Computed values

At the HISS level, an In-site vacancy near the interface of Al2O3 atop In-terminated InP(001) (interface 1 (Al2O3 on the upper cation-terminated (001) face of InP), 6.5 Å into InP, bonded to 4 P) (remark: one site in one model; shallow levels aren't counted; the defect moves or rebonds away from this site) shows a stable charge with the Fermi level at the VBM of InP of 1 e and a stable charge with the Fermi level at the CBM of InP of -3 e.